Simulation summary

one Ca atom on free-standing nanoporous graphene with a H-terminated one-ring pore (6 C atoms removed, 6 rim atoms each bonded to one H) | RPBE on r2SCAN+rVV10 geometries (remark: the same calculation in r2SCAN+rVV10 missed its lab check) | binding energy at the global-minimum site with respect to the free atom, positive if bound: 0.55 eV | saddle-point energy for passing through, measured from the free-atom limit: 0.89 eV | energy at the most stable site relative to an adatom on the pristine sheet: -0.19 eV | energy relative to an adatom on the pristine sheet at the transition state for passing through: 1.24 eV
methylated a-SiO2 representing SiOCH, with surface densities of 2.8 nm⁻² for Si-CH3 and 1.4 nm⁻² for OH, reaction O-H* + Ta(NtBu)(NMe2)3 → O-Ta(NtBu)(NMe2)2* + HNMe2 (Ta(NtBu)(NMe2)3 = (tert-butylimido)tris(dimethylamido)tantalum) at a full inhibitor layer of (dimethylamino)trimethylsilane (bound by SiMe3(NMe2) + H* → SiC3H9* + C2H7N; 0.7 per nm²), A = 1.45 nm² per cell | HSE06-D3(BJ)//r2SCAN+rVV10 (remark: not checked against measurements; one patch of a glass that a learned potential made; the slab may have a lower form) | ETS relative to the separated reactants: -0.40 eV | activation energy from the adsorbed state: 0.69 eV | adsorbed-product state energy with respect to the isolated reactants: -1.39 eV | ΔEr for non-interacting reactants going to non-interacting products: -0.93 eV
germanium, vacancy complexed with an oxygen interstitial defect (V_Ge–O_i), at the measured lattice, charge -1, spin 1/2, about Cs symmetry, nucleus: Ge with 4 Ge at 2.45 to 2.49 Å, 4.3 Å from the atom with the most spin | DD-PBE0 on HSE06 geometries (remark: probably depends on the cell's size; sensitive to the k-mesh) | spin density integrated over the atom's Voronoi cell: 0.033 electrons
polar orthorhombic (Pca21) ZrO2 with La on 6.25% of the cation sites, Ce on 3.12% of the cation sites and compensating vacancies on 1.56% of the O sites, stress-free, one quasi-random Zr29La2CeO63 cell | DFT-LDA (remark: not checked against measurements) | bulk modulus (Voigt–Reuss–Hill average): 213 GPa | VRH shear modulus: 94 GPa
N on O's site in amorphous InGaZnO4, at an O site originally bonded to Zn at 1.96 Å, In at 2.03 Å, In at 2.08 Å, Fermi level at the conduction band minimum, against ½N2 and ½O2 | r2SCAN meta-GGA (remark: a learned potential made the glass; not checked against measurements, and a related check on crystals missed; one site in one model; in a larger cell the conduction band may take its electrons) | E^f (q = -1): 4.43 eV
B–Ga pair (neutral atoms, isolated), most stable electronic state found within the spin-unrestricted approach | scalar-relativistic r2SCAN | net number of unpaired electrons at 0.1 Å: 0.00 | net number of unpaired electrons at 0.125 Å: 0.00 | net number of unpaired electrons at 0.15 Å: 0.00 | net number of unpaired electrons at 0.2 Å: 0.00 | net number of unpaired electrons at 0.25 Å: 0.00 | net number of unpaired electrons at 0.3 Å: 0.00
Kr–Pb pair (neutral atoms, isolated), most stable electronic state found, E = 0 for the dissociated atoms | scalar-relativistic ωB97M-V (remark: not checked against measurements; lacks spin-orbit coupling, which matters here) | interatomic potential at 1.1 Å: 177.3 eV | interatomic potential at 1.2 Å: 119.0 eV | interatomic potential at 1.3 Å: 81.37 eV | interatomic potential at 1.4 Å: 56.32 eV | interatomic potential at 1.5 Å: 39.27 eV | interatomic potential at 1.6 Å: 27.50 eV
hafnium dioxide (space group Pca21), gadolinium-on-hafnium substitution (Gd_Hf) | HSE06 hybrid DFT (remark: the host's gap may be too narrow; not checked against measurements; 4f levels left out) | (1+/1−) defect level above the top of the valence band: 0.68 eV | (1+/1−) defect level below the bottom of the conduction band: 5.39 eV
gallium monoarsenide, missing gallium atom (V_Ga), charge -2, spin 1/2, about C3v symmetry, nucleus: As with 3 Ga at 2.45 to 2.46 Å, with the most spin | r2SCAN on HSE06 geometries (remark: sensitive to the k-mesh; the isotropic part lacks core polarization; in a test radical the isotropic part was over 25% off the all-electron value) | ⁷⁵As isotropic hfcc: 334 MHz | axial component T of the As-75 hyperfine tensor (A∥ = a_iso + 2T): 155 MHz
fluorinated wurtzite ZnO(10-10) with 11.9 F/nm², reaction Zn* + 2 F* + 2 HCOOH(g) → Zn vacancy + Zn(HCOO)2(g) + 2 HF(g) at a top Zn atom (originally bonded to 4 F and 1 O), surface area of 1.34 nm² per cell | RPBE//r2SCAN+rVV10 (remark: r2SCAN+rVV10 missed its lab check on which materials etch; the surface is metastable, as it has a lower form) | energy change of the overall reaction per etched atom: 1.24 eV
solid Ni(C6H14PSe2)2 (C6H14PSe2 has SMILES CC(C)P(=[Se])([Se-])C(C)C), molecular crystal, SG P21/c, 2 f.u./primitive cell | r2SCAN+rVV10//rev-vdW-DF2 (remark: the same calculation in rev-vdW-DF2 missed its lab check on differences between like compounds; melting and decomposition are ignored; a very soft mode may overstate the entropy and pressure) | log10 of the vapor pressure in Pa at 25 °C: -10.0 | log10 of the vapor pressure in Pa at 200 °C: 0.7 | log10 of the vapor pressure in Pa at 250 °C: 2.4 | log10 of the vapor pressure in Pa at 300 °C: 3.9 | solid–vapour equilibrium temperature at 1 Torr: 513 K
[Cd(H2PO4)(H2O)5]+ in aqueous media, octahedral, singlet, ligand bound by 1 phosphoryl O, protonated at phosphoryl O ×2; ligand, in any protonation state: phosphate | B3LYP-D4/C-PCM with 12 explicit outer waters | avg. d(Cd–O_phosphoryl): 2.308 angstrom | average cadmium–water bond length: 2.350 angstrom | number of solute–H···OH₂ hydrogen bonds to the outer waters: 9 | number of H-bonds accepted by the solute from the outer waters: 5
Al(N(CH3)2)2(Me-AMD) adsorbed on the Al/Sc-terminated Al3Sc(111) surface, Me-amd: N,N'-dimethylacetamidinate | rev-vdW-DF2 (remark: this method missed its lab check) | E_ads (negative if bound): -1.83 eV | formation energy (reference phases: Al(s), CH4(g), NH3(g), H2(g)): 4.88 eV
one V atom on free-standing graphene with a four-atom hole (one C and its three neighbours) whose 6 rim atoms each carry one H, where it lands | r2SCAN+rVV10 | QB(V): 1.15 e | Hirshfeld spin population of V, N↑ − N↓: 2.72 μ_B | total spin moment of the cell: 3 μ_B | minimum V–C separation: 2.12 angstrom
amorphous In-Zn mixed oxide with a molar In-to-Zn ratio of 1:2, In atom (neighbours O at 2.05, 2.13, 2.16, 2.19 and 2.22 Å; nearest metal Zn at 3.05 Å; 3.3 Å from the defect) at interstitial H (charge 0; as H on metal; nearest metals Zn at 1.7 Å, In at 2.2 Å, Zn at 2.3 Å, Zn at 2.7 Å and In at 3.2 Å) | LAK on r2SCAN geometries (remark: a learned potential made the glass; the structure isn't a minimum in HSE06; the isotropic part lacks core polarization; this form is never the stable one in HSE06) | ¹¹⁵In Fermi contact hyperfine coupling: -38.3 MHz | ¹¹⁵In HFCC (smallest-magnitude principal component): -36.6 MHz | ¹¹⁵In A-tensor principal value (middle by absolute value): -38.1 MHz | ¹¹⁵In hyperfine interaction along the principal axis of strongest coupling: -40.0 MHz
hydroxylated monoclinic ZrO2(-111) with 4.5 bridging OH nm⁻², reaction O-[C5H13O2Si]* + Hf(NMe2)4 → O-Hf(NMe2)3* + [C5H13O2Si]NMe2* (Hf(NMe2)4 = tetrakis(dimethylamido)hafnium) at a full inhibitor layer of trimethoxy(propyl)silane (bound by Si(nPr)(OMe)3 + H* → SiC5H13O2* + CH4O; 2.3 per nm²), less one molecule per cell,, 1.33 nm² slab cell, gas phase at 10 Pa | transition-state theory on rev-vdW-DF2//r2SCAN+rVV10 (remark: not checked against measurements; from a constrained structure, not a true saddle; the true top may be higher; with estimated vibrations) | log k (base 10, k in s⁻¹) for the surface reaction from the adsorbed state at 250 °C: -9.8
otherwise Cl-passivated Si(001)-2×1 surface, reaction PH3(g) → PH2* + H* (dissociative adsorption) at the two atoms of one dimer (bare Si and bare Si), A = 2.36 nm² per surface cell | transition-state theory on RPBE//r2SCAN+rVV10 (remark: r2SCAN+rVV10 missed its lab check on barriers) | lg(k/s⁻¹), adsorbed state → TS, at 1000 °C: 10.4
P_Si defect in the terminating Si plane of the C54 TiSi2(111) surface, axis convention a < b < c | rev-vdW-DF2 (remark: the clean surface is partly reconstructed) | h_P above the clean-surface top atomic plane: -0.09 angstrom | P off-centering distance: 0.16 angstrom | P–Si nearest-neighbour distance: 2.32 angstrom | P–Ti nearest-neighbour distance: 2.46 angstrom | Bader effective charge of P: -1.05 e | largest atomic displacement in the host lattice: 0.07 angstrom
the gas-phase dissociative electron attachment e⁻ + SiH(NHMe) → Si(NHMe)⁻ + H | ωB97M-V//ωB97X-D3(BJ) (remark: not checked against measurements; a ground state's spin is unsure) | 0 K thermochemical threshold energy: 3.30 eV
one gold atom on an unsupported, defect-free monolayer of 1H-MoTe2 | RPBE on r2SCAN+rVV10 geometries (remark: the same calculation in r2SCAN+rVV10 missed its lab check) | binding energy at the global-minimum site with respect to the free atom, positive if bound: 0.64 eV | saddle-point energy for passing through, measured from the free-atom limit: 1.81 eV
clean W(100) surface, one impact of a neutral 25 eV He atom, incident along the normal, on a line that passes 1.46 Å from W at the top and 1.59 Å from W at the top, slab at 0 K | r2SCAN meta-GGA (remark: not checked against measurements; one trajectory, not a mean; too near zero to tell its sign) | net energy change of the relaxed slab plus any departed species at rest, relative to the pristine slab and the free projectile: 0.00 eV
RhAl (space group Pm-3m), N trapped at a vacancy of Rh, N next to 4 Al and 1 Rh, including the vacancy's formation, N taken from NH3 with release of H2, removed Rh referred to the pure element | r2SCAN+rVV10 on rescaled r2SCAN geometries (remark: not checked against measurements) | solution energy E_sol excluding zero-point energy: 3.45 eV | heat of solution with the ZPE correction calculated in r2SCAN: 3.03 eV
amorphous indium gallium zinc oxide with an atomic ratio of In:Ga:Zn = 3:1:1, O atom (of those within 4 Å) whose 1s level changes most at an O vacancy (charge +2) | r2SCAN with half a core hole (remark: such values missed their lab check; a learned potential made the glass; some sites aren't minima in HSE06; some sites include a lasting rearrangement of the glass) | mean O K-edge centroid energy for 16 sites (528–548 eV window, 1 eV broadening, calibrated against the experimental ZnO peak): 538.57 eV | O K-edge NEXAFS centroid position over 528–548 eV, lowest among 16 sites, after broadening by 1 eV and aligning to the peak measured for ZnO: 537.78 eV | maximum over 16 sites of the intensity-weighted mean energy of the O K-edge absorption in the 528–548 eV range, with 1 eV broadening and calibration to the measured ZnO peak: 539.11 eV | site-to-site scatter of the normalized first moment of the O K-edge absorption spectrum (1σ, 16 sites): 0.34 eV | intensity-weighted mean energy of the O K-edge absorption from 528 to 548 eV, averaged over the 3 sites bonded to 2 indium and 1 gallium atoms, with 1 eV broadening and calibration to the measured peak of ZnO: 538.41 eV | site-averaged O K-edge XANES centroid for O coordinated by 3 In (3 sites, range 528–548 eV, broadening 1 eV, aligned to the experimental ZnO peak): 538.15 eV
In dangling bond (backed by two As and one O) with added OH near the interface of HfO2 on In-terminated InAs(001), 0.2 Å deep in InAs, from interface 1 at its cation-terminated top (001) face bordering HfO2 | r2SCAN meta-GGA (remark: one site in one model; shallow levels aren't counted; a lower structure may be missing; the passivant also bonds to other atoms; a nearby site is lower; a lower state of another sort isn't counted) | equilibrium defect charge state across the full band gap of InAs: 0.00 e